Simulation summary

According to r2SCAN+U, Ba2FePdO6 (Fm-3m) has a ratio of bulk modulus to shear modulus of 1.97, a longitudinal speed of sound of 6.13 km s⁻¹, a shear wave velocity of 3.37 km s⁻¹, an average acoustic velocity of 3.76 km s⁻¹, a θ_D of 477 K and a minimum lattice thermal conductivity of 1.3 W/m·K. At the r²SCAN level, Mg2In3 (#166) (remark: metallic, and in good metals electrons carry most of the heat) shows a ratio of bulk modulus to shear modulus of 2.86, a longitudinal speed of sound of 3.49 km s⁻¹, a shear wave velocity of 1.71 km s⁻¹, an average acoustic velocity of 1.92 km s⁻¹, a θ_D of 198 K and a minimum lattice thermal conductivity of 0.46 W/m·K.